With rev-vdW-DF2, we obtain for CaGa$_{2}$Sb [P4/mmm, #123] a volume per atom of 23 A^3/atom.